Compound & Symmetry & Case & Functional & Remark & Result \\
\hline
rutile TiO2 & - & substitutional Pd on the Ti site (PdTi), net spin 0 μB at charge 0 and 1 μB at charge -1 & HISS + one-dimensional multiphonon theory with HSE06 coupling & depends on the cell's size; such values missed their lab check badly, and real capture can be far faster & direct nonradiative multiphonon electron capture cross section at T = 300 K, initial charge state 0 8e-18 cm² \\
monoclinic HfO2 & P21/c, #14 & vacancy-Ti pair (VO–TiHf), on the O site with 3 Hf neighbours at a mean 2.08 Å, net spin 1 μB at charge +1 and 2 μB at charge 0 & HSE06 + one-dimensional multiphonon theory & a real capture probably passes through an excited state; near or past the s-wave limit, so it only shows fast capture; such values missed their lab check badly, and real capture can be far faster & direct nonradiative multiphonon electron capture cross section at T = 300 K, initial charge state +1 4.9e-14 cm²; direct nonradiative multiphonon electron capture cross section at T = 150 K, initial charge state +1 6.4e-14 cm²; direct nonradiative multiphonon electron capture cross section at T = 450 K, initial charge state +1 4.5e-14 cm²; Cn (300 K, direct multiphonon capture, defect charge q = +1 before capture) 4.6e-07 cm³/s; Ea of the electron capture cross section around 300 K, defect initially in charge state +1 -0.01 eV \\
HfZrO4 (hafnium zirconium oxide) & Pc, #7 & substitutional Si on the Hf site (SiHf), net spin 0 μB at charge 0 and 1 μB at charge -1, in a metastable form at charge -1 & DD-r2SCAN + one-dimensional multiphonon theory with HSE06 coupling & it has rearranged away from the named sites; from an extrapolated curve; such values missed their lab check badly, and real capture can be far faster & direct nonradiative multiphonon electron capture cross section at T = 300 K, initial charge state 0 1.9e-14 cm² \\
wurtzite GaN & P63mc & Fe on Ga's site next to interstitial H, net spin 5 μB at charge +1 and 4 μB at charge 0, in a metastable form at charge 0 & HISS + one-dimensional multiphonon theory with HSE06 coupling & a lower electronic state was found; from an extrapolated curve; other routes probably dominate; such values missed their lab check badly, and real capture can be far faster & direct nonradiative multiphonon electron capture cross section at T = 300 K, initial charge state +1 5.6e-20 cm² \\
InGaZnO4 (indium gallium zinc oxide) & P2/m, #10 & vacancy-Al pair (VGa–AlZn), with its cations ordered, net spin 1 μB at charge -1 and 0 μB at charge -2 & DD-r2SCAN + one-dimensional multiphonon theory with HSE06 coupling & one charge is never the lowest (negative U); the same atoms are lower as another defect; such values missed their lab check badly, and real capture can be far faster & direct nonradiative multiphonon electron capture cross section at T = 300 K, initial charge state -1 5.7e-18 cm² \\
AlN (aluminum nitride) & - & substitutional P on the N site (PN), net spin 1 μB at charge +3 and 0 μB at charge +2 & DD-r2SCAN + one-dimensional multiphonon theory with HSE06 coupling & the same atoms are lower as another defect; the repulsion is overstated; depends on where the coupling is taken; such values missed their lab check badly, and real capture can be far faster & hole capture cross section by direct multiphonon emission at 300 K for the defect in charge state +2 6e-24 cm² \\
cubic In2O3 & - & substitutional Au on the In site (AuIn), on the In site with 6 O neighbours at a mean 2.18 Å, net spin 0 μB at charge +2 and 1 μB at charge +1 & r2SCAN + one-dimensional multiphonon theory with HSE06 coupling & one charge is never the lowest (negative U); from an extrapolated curve; other routes probably dominate; such values missed their lab check badly, and real capture can be far faster & direct nonradiative multiphonon electron capture cross section at T = 300 K, initial charge state +2 4.6e-15 cm² \\